Simulation summary

Calculations on B2 HfRu (Pm-3m, #221) with G0W0@r²SCAN yield a G0W0 quasiparticle lifetime of electrons 2 eV above the Fermi level of 11.5 fs, a G₀W₀ IMFP for 2 eV electrons of 5.3 nm, a G₀W₀ IMFP for 5 eV electrons of 1.35 nm, a G0W0 quasiparticle lifetime of holes 2 eV below the Fermi level of 20.1 fs and an inelastic mean free path (IMFP) of 2 eV holes from G₀W₀ of 8.4 nm.

With r²SCAN, we obtain for Sr3Nb5O15 (P4/mbm) a mass per unit volume of 5.24 g/cc, an E_hull (compound itself excluded from the hull) of 31 meV/atom, an atomization energy per atom of 6.58 eV atom⁻¹ and an electronic density of states at the Fermi level N(EF) of 0.11 per eV per atom.

With r²SCAN+rVV10, we obtain for AuGeTe (Pmn21, #31) a net spin moment of 0.00 μ_B/atom.

With r²SCAN+U, we obtain for Gd3FeO6 (Cmc21, #36) an atomic volume of 13.9 A^3/atom.

With r²SCAN, we obtain for rock-salt scandium monosulfide a r2SCAN pairing gap variation over the Fermi surface, with spin-orbit correction if any of 54 %, a clean-limit London penetration depth (r2SCAN, with any spin-orbit correction) of 40 nm, a clean-limit coherence length (r2SCAN, with any SOC correction) of 66 nm, a λ⟨ω²⟩ (r2SCAN, with any SOC correction) of 324 meV² and an ω_log (r2SCAN, with any SOC correction) of 16.2 meV.

With r²SCAN+rVV10, we obtain for the (110) surface of Hf2Se3 (Cc) a γ_surf of 0.89 J/m^2.

Calculations on the stillwellite-type BaBAsO5 (10-10) surface with r²SCAN yield a γ_surf of 0.52 J/m^2.

With r²SCAN, we obtain for Hf3NbC4 (Pm-3m, #221) a shear modulus G of 207 GPa and a modulus of elasticity in tension of 492 GPa.